First-principles data

With PBEsol, we obtain for the (11-20) surface plane of Cd1 Hg1 S5 Zn3 in R3m, No. 160 (7.8 Å thick film) an electron affinity (EA) of 4.29 eV.
Calculations on a (001)-oriented film of Ba1 Hf1 La2 O6 (thickness ≈ 9 Å, indices referred to the ordered cell, Bi substituted for the outermost La) with HSE06@PBE yield an electron affinity (EA) of 2.14 eV.
Calculations on a 2D sheet of orthorhombic antimony selenide in Pnma, No. 62 (2-layer stack) with PBEsol+D3(BJ) yield an electron affinity (EA) of 4.37 eV. Experiment gives Sb2Se3 (Pnma) an electron affinity of 4.15 eV.
Calculations on a 2D sheet of Hg1 Pb1 Se2 in R3m, No. 160 (2-layer stack) with rev-vdW-DF2 (remark: doubtful) yield an electron affinity (EA) of 5.88 eV.
With PBEsol, we obtain for the (11-20) surface plane of C1 F1 K1 O3 Sr1 in P-6m2, No. 187 (10.5 Å thick film) an electron affinity (EA) of 1.75 eV.
With PBEsol, we obtain for the (001) surface of ScInN2 in I41/amd (6.8 Å film) an electron affinity (EA) of 3.78 eV.
Calculations on a sheet of SnSb2S2Te2 in R3m (1 layer) with r2SCAN (remark: doubtful) yield an electron affinity (EA) of 4.07 eV.
With HSE06, we obtain for the (10-10) surface plane of Al3 O6 Sc1 in P-3m1, No. 164 (8.2 Å thick film) an electron affinity (EA) of 2.68 eV.
With rev-vdW-DF2, we obtain for a 2D sheet of Ga5 In1 Te6 in Cm, No. 8 (2-layer stack) an electron affinity (EA) of 4.03 eV.
With PBEsol, we obtain for the (010) surface plane of zirconium disulfide (ZrS2) in P2_1/c, No. 14 (6.3 Å thick film) an electron affinity (EA) of 3.55 eV.
With HSE06, we obtain for a (11-20)-oriented film of C1 Mg1 Sn1 Te1 (thickness ≈ 8 Å, indices referred to the ordered cell, Se substituted for the outermost Te) an electron affinity (EA) of 4.55 eV.
Calculations on the (110) surface plane of zirconium silicate (ZrSiO4) in I4_1/amd, No. 141 (7.0 Å thick film) with PBEsol yield an electron affinity (EA) of 3.42 eV.